Simulation summary

| Compound | Symmetry | Theory | Remark | Result |
|---|---|---|---|---|
| LaRhNiP2 | I-4m2, No. 119 | MACE-MPA-0 (machine-learned potential) | - | C44 60.10 GPa; Poisson's ratio (Voigt–Reuss–Hill average) 0.315; aggregate compressional wave velocity VP 4.949 km/s; transverse acoustic velocity vT in polycrystalline form 2.574 km/s; elastic Debye temperature θD 339.5 K |
| Zn3Cd3SeTe5 | P3m1, No. 156 | PET-MAD-S 1.6 (machine-learned potential) | - | C44 14.57 GPa; Poisson's ratio (Voigt–Reuss–Hill average) 0.318; aggregate compressional wave velocity VP 3.439 km/s; transverse acoustic velocity vT in polycrystalline form 1.775 km/s; elastic Debye temperature θD 188.8 K |
| LuAl | Pm-3m, No. 221 | PBEsol | - | C44 80.20 GPa; Poisson's ratio (Voigt–Reuss–Hill average) 0.270 |
| VNb2CN2 | I4/mmm, No. 139 | MACE-MPA-0 (machine-learned potential) | - | C44 53.38 GPa; Poisson's ratio (Voigt–Reuss–Hill average) 0.352; aggregate compressional wave velocity VP 7.636 km/s; transverse acoustic velocity vT in polycrystalline form 3.645 km/s; elastic Debye temperature θD 555.1 K |
| KBC | P63/mmc, No. 194 | SevenNet-0 (machine-learned potential) | doubtful: it relaxed to a cell whose proportions differ from the given one's by over 8% | C44 10.39 GPa; Poisson's ratio (Voigt–Reuss–Hill average) 0.344; aggregate compressional wave velocity VP 7.835 km/s; transverse acoustic velocity vT in polycrystalline form 3.821 km/s; elastic Debye temperature θD 545.2 K |
| KBrCl2 | P63/mmc, No. 194 | LDA | - | C44 -0.34 GPa |
| ordered Hg0.5Zn0.5S | I-42d, No. 122 | PET-OMAD-S (machine-learned potential) | - | C44 33.89 GPa; Poisson's ratio (Voigt–Reuss–Hill average) 0.341; aggregate compressional wave velocity VP 3.984 km/s; transverse acoustic velocity vT in polycrystalline form 1.956 km/s; elastic Debye temperature θD 233.4 K |
| LiNaAlGaS4 | I-4, No. 82 | PET-OMat-S (machine-learned potential) | - | C44 26.81 GPa; Γ-point frequency of the computational cell's topmost phonon branch 425.4 cm-1; mixing energy relative to LiNaAl2S4 and LiNaGa2S4 in the I-4 structure 1.762 meV per atom; Poisson's ratio (Voigt–Reuss–Hill average) 0.321; aggregate compressional wave velocity VP 5.091 km/s; transverse acoustic velocity vT in polycrystalline form 2.616 km/s |
| MgSnAsSb | R3m, No. 160 | PET-OMat-S (machine-learned potential) | - | C44 10.73 GPa; Poisson's ratio (Voigt–Reuss–Hill average) 0.303; aggregate compressional wave velocity VP 3.545 km/s; transverse acoustic velocity vT in polycrystalline form 1.885 km/s; elastic Debye temperature θD 197.6 K |
| Nb2AlMo | P4/mmm | MACE-MPA-0 (machine-learned potential) | - | C44 54.97 GPa; Poisson's ratio (Voigt–Reuss–Hill average) 0.329; aggregate compressional wave velocity VP 5.758 km/s; transverse acoustic velocity vT in polycrystalline form 2.906 km/s; elastic Debye temperature θD 378.1 K |
| CsBrCl2 | R-3m, No. 166 | PET-MAD-S 1.6 (machine-learned potential) | - | C44 4.39 GPa; Poisson's ratio (Voigt–Reuss–Hill average) 0.270; aggregate compressional wave velocity VP 2.439 km/s; transverse acoustic velocity vT in polycrystalline form 1.368 km/s; elastic Debye temperature θD 140.6 K |
| Ni2Zn2Ge | P-3m1, No. 164 | HSE06 | - | C44 51.06 GPa; Poisson's ratio (Voigt–Reuss–Hill average) 0.317; aggregate compressional wave velocity VP 5.080 km/s; transverse acoustic velocity vT in polycrystalline form 2.632 km/s; elastic Debye temperature θD 367.1 K |
| BaMoF6 | R-3, No. 148 | PET-OMat-S (machine-learned potential) | doubtful | C44 32.19 GPa; Poisson's ratio (Voigt–Reuss–Hill average) 0.350; aggregate compressional wave velocity VP 4.474 km/s; transverse acoustic velocity vT in polycrystalline form 2.148 km/s; elastic Debye temperature θD 247.6 K |
| PtZnAg2 | P-6m2, No. 187 | SevenNet-0 (machine-learned potential) | - | C44 18.30 GPa; Poisson's ratio (Voigt–Reuss–Hill average) 0.403; aggregate compressional wave velocity VP 3.565 km/s; transverse acoustic velocity vT in polycrystalline form 1.439 km/s; elastic Debye temperature θD 190.7 K |
| MgCdHg2S4 | I-42m | PET-OMAD-S (machine-learned potential) | - | C44 24.75 GPa; Poisson's ratio (Voigt–Reuss–Hill average) 0.370; aggregate compressional wave velocity VP 3.763 km/s; transverse acoustic velocity vT in polycrystalline form 1.707 km/s; elastic Debye temperature θD 197.6 K |
| Ga3Al2P3N2 | R3m, No. 160 | PET-OMAD-S (machine-learned potential) | - | C44 45.89 GPa; Poisson's ratio (Voigt–Reuss–Hill average) 0.281; theoretical Vickers hardness (Hv, empirical model) 8.022 GPa; aggregate compressional wave velocity VP 6.672 km/s; transverse acoustic velocity vT in polycrystalline form 3.683 km/s; elastic Debye temperature θD 482.1 K |
| CsYIn2Br6 | R3, No. 146 | PET-OMat-S (machine-learned potential) | - | C44 3.88 GPa; Poisson's ratio (Voigt–Reuss–Hill average) 0.406; aggregate compressional wave velocity VP 1.930 km/s; transverse acoustic velocity vT in polycrystalline form 0.767 km/s; elastic Debye temperature θD 73.89 K |
| BaIr2Sb2 | I4/mmm, No. 139 | PET-OMat-S (machine-learned potential) | - | C44 22.90 GPa; Poisson's ratio (Voigt–Reuss–Hill average) 0.330; aggregate compressional wave velocity VP 2.998 km/s; transverse acoustic velocity vT in polycrystalline form 1.509 km/s; elastic Debye temperature θD 170.7 K |
| ZrNbAlC | P63mc, No. 186 | MACE-MPA-0 (machine-learned potential) | - | C44 91.02 GPa; Poisson's ratio (Voigt–Reuss–Hill average) 0.257; aggregate compressional wave velocity VP 6.598 km/s; transverse acoustic velocity vT in polycrystalline form 3.773 km/s; elastic Debye temperature θD 495.8 K |
| SrGa2Po4 | I422 | PET-MAD-S 1.6 (machine-learned potential) | - | C44 16.74 GPa; Γ-point frequency of the computational cell's topmost phonon branch 203.9 cm-1; Poisson's ratio (Voigt–Reuss–Hill average) 0.277; aggregate compressional wave velocity VP 2.521 km/s; transverse acoustic velocity vT in polycrystalline form 1.400 km/s; elastic Debye temperature θD 141.2 K |
| YMnIr2Al | I-4m2, No. 119 | MACE-MPA-0 (machine-learned potential) | not the ground state | C44 39.34 GPa; Poisson's ratio (Voigt–Reuss–Hill average) 0.365; aggregate compressional wave velocity VP 4.142 km/s; transverse acoustic velocity vT in polycrystalline form 1.911 km/s; elastic Debye temperature θD 244.7 K |
| FrCsAt2 | P4/mmm | PET-MAD-S 1.6 (machine-learned potential) | - | C44 5.85 GPa; Poisson's ratio (Voigt–Reuss–Hill average) 0.189; aggregate compressional wave velocity VP 1.632 km/s; transverse acoustic velocity vT in polycrystalline form 1.010 km/s; elastic Debye temperature θD 85.38 K |
| Pt3In4 | R-3m, No. 166 | MACE-MPA-0 (machine-learned potential) | doubtful: the cell is unstable against strain in DFT | C44 22.00 GPa; Poisson's ratio (Voigt–Reuss–Hill average) 0.415; aggregate compressional wave velocity VP 3.230 km/s; transverse acoustic velocity vT in polycrystalline form 1.231 km/s; elastic Debye temperature θD 153.1 K |
| TiPtAl2 | P4/mmm | PET-OMAD-S (machine-learned potential) | - | C44 88.15 GPa; Poisson's ratio (Voigt–Reuss–Hill average) 0.311; aggregate compressional wave velocity VP 5.241 km/s; transverse acoustic velocity vT in polycrystalline form 2.744 km/s; elastic Debye temperature θD 372.1 K |